Ga8Te3SeS4 (P1), neutral Te interstitial, 32-atom cell; rVV10; maximum displacement of a host atom from its unrelaxed position: 1.103 Å
rhombohedral La3O3Se (R-3, no. 148), neutral lanthanum self-interstitial, 28 atoms/cell; r²SCAN; maximum displacement of a host atom from its unrelaxed position: 2.313 Å
La2RhNi3Si4 (P-4m2), neutral La interstitial, 30-atom cell; r²SCAN (remark: doubtful: the result may have an error that comes from the set-up or the analysis); maximum displacement of a host atom from its unrelaxed position: 2.178 Å
trigonal CdMg2O8Zn5 (P3m1, no. 156), neutral zinc self-interstitial, 48 atoms/cell; HSE; maximum displacement of a host atom from its unrelaxed position: 1.881 Å
orthorhombic Rh5Sr2Zn5 (Pmmm, no. 47), neutral boron interstitial, 24 atoms/cell; r²SCAN; maximum displacement of a host atom from its unrelaxed position: 0.522 Å
monoclinic Nb2P3Ta (Cm, no. 8), neutral phosphorus self-interstitial, 48 atoms/cell; r²SCAN; maximum displacement of a host atom from its unrelaxed position: 0.302 Å
triclinic Pb4Se3Sn2Te3 (P1, no. 1), neutral copper interstitial, 24 atoms/cell; r²SCAN; maximum displacement of a host atom from its unrelaxed position: 0.806 Å
zinc-blende InP, neutral oxygen interstitial, 32 atoms/cell; r²SCAN; maximum displacement of a host atom from its unrelaxed position: 0.525 Å
monoclinic CGe (P2/m, no. 10), neutral germanium vacancy (site 1 of 2), 32 atoms/cell; r2SCAN+D3(BJ); maximum displacement of a host atom from its unrelaxed position: 0.904 Å
monoclinic Ge7Si4Sn (Pm, no. 6), neutral tin self-interstitial, 24 atoms/cell; r²SCAN; maximum displacement of a host atom from its unrelaxed position: 1.607 Å
rhombohedral CaO4U, neutral uranium vacancy, 24 atoms/cell; GGA-PBEsol; maximum displacement of a host atom from its unrelaxed position: 0.255 Å
Ca5Bi3O12 (P-62m), neutral O vacancy (5-fold site), 40-atom cell; r²SCAN; maximum displacement of a host atom from its unrelaxed position: 0.606 Å
TaTi2C2Si (P-3m1), neutral B interstitial, 48-atom cell; r²SCAN; maximum displacement of a host atom from its unrelaxed position: 0.216 Å
cubic K2LaO6Ru (Fm-3m, no. 225), neutral oxygen vacancy, 30 atoms/cell; r²SCAN; maximum displacement of a host atom from its unrelaxed position: 0.582 Å
YMnCo4 (F-43m), neutral Co vacancy, 24-atom cell; r²SCAN; maximum displacement of a host atom from its unrelaxed position: 0.199 Å
orthorhombic HfMoSi (Pnma, no. 62), neutral carbon interstitial, 24 atoms/cell; r²SCAN; maximum displacement of a host atom from its unrelaxed position: 0.201 Å
trigonal BaF6KV (P3m1, no. 156), neutral copper interstitial, 27 atoms/cell; r²SCAN; maximum displacement of a host atom from its unrelaxed position: 0.216 Å
trigonal As2K3Na2Rb (P3m1, no. 156), neutral hydrogen interstitial, 32 atoms/cell; r²SCAN; maximum displacement of a host atom from its unrelaxed position: 0.456 Å
monoclinic In3La3Zn8 (C2/m, no. 12), neutral oxygen interstitial, 28 atoms/cell; r²SCAN; maximum displacement of a host atom from its unrelaxed position: 0.209 Å
hexagonal HfN (P63/mmc, no. 194), neutral carbon interstitial, 36 atoms/cell; r²SCAN; maximum displacement of a host atom from its unrelaxed position: 0.752 Å
trigonal CGe4Sn3 (P3m1, no. 156), neutral germanium vacancy (site 3 of 4), 32 atoms/cell; r²SCAN; maximum displacement of a host atom from its unrelaxed position: 0.471 Å
monoclinic CaFe4La3O12 (Pm, no. 6), neutral oxygen vacancy (site 2 of 8), 40 atoms/cell; r²SCAN; maximum displacement of a host atom from its unrelaxed position: 0.130 Å
monoclinic Al2As2In3N3 (Cm, no. 8), neutral indium vacancy (site 1 of 3), 30 atoms/cell; r²SCAN; maximum displacement of a host atom from its unrelaxed position: 0.577 Å
tetragonal Mo3Nb5 (P4/mmm, no. 123), neutral carbon interstitial, 32 atoms/cell; r²SCAN; maximum displacement of a host atom from its unrelaxed position: 0.313 Å